First-principles data

| compound | symmetry | system | method | remark | result |
|---|---|---|---|---|---|
| (010)-oriented orthorhombic WRu6Al5 surface | Cmmm, orthorhombic | top layer Ru2Al2, then WRu2Al | r2SCAN meta-GGA | - | mean tensile surface stress (τ_11 + τ_22)/2 2.3 N/m |
| MgCd4Te5 | R3m | Cd on Mg's site, in the growth that favours it most | r2SCAN+rVV10 with HSE06 band edges | - | formation energy for E_F in the middle of the band gap 0.00 eV |
| orthorhombic BaZn2As2 | - | La(Ba), optimal growth conditions for forming the defect | r2SCAN with HSE06 band edges | further charges may be stable | formation energy for E_F in the middle of the band gap 0.36 eV |
| wurtz-stannite Li2CdSiS4 | - | Va(Li) | DD-RSH-CAM | further charges may be stable | (+1/−1) defect level above the top of the valence band 1.45 eV; (+1/−1) defect level below the bottom of the conduction band 3.31 eV |